crystal; symmetry; case; theory; nitrogen-14 hyperfine interaction tensor eigenvalue closest to zero [MHz]; ¹⁴N principal hyperfine coupling constant (middle by magnitude) [MHz]; largest-magnitude principal value of the ¹⁴N hyperfine tensor [MHz]; core-polarization correction to the ¹⁴N Fermi-contact hyperfine coupling [MHz]
wurtzite aluminum nitride; P6₃mc, No. 186; scandium–nitrogen defect pair (Sc_{Al}–Nᵢ), charge 0, spin 1/2, about Cs symmetry, nucleus: N with 4 Al at 1.87 to 1.91 Å, 3.01 Å from the atom with the most spin, mean of 2 alike; HSE06; 2.24; 2.25; 4.42; -0.55
BN; F-43m; C on N's site next to a vacancy of N, charge -1, spin 1/2, about Cs symmetry, nucleus: N with 4 B at 1.53 to 1.58 Å, 4.01 Å from the atom with the most spin, mean of 2 alike; HSE06; 8.55; 8.65; 11.7; -0.58
wurtzite gallium nitride; P6₃mc, No. 186; scandium–vacancy defect pair (Sc_{Ga}–Va_{Ga}), charge -2, spin 1/2, about C1 symmetry, nucleus: N with 3 Ga at 1.92 to 1.93 Å, with the most spin; HSE06; -0.73; -0.80; 116; -39.6
β-Si3N4; P63/m; Mg on Si's site next to Ti on Si's site, charge -1, spin 1/2, about C1 symmetry, nucleus: N with 3 Si at 1.74 to 1.76 Å, 2.86 Å from the atom with the most spin; HSE06; 0.85; 0.86; 14.0; -4.23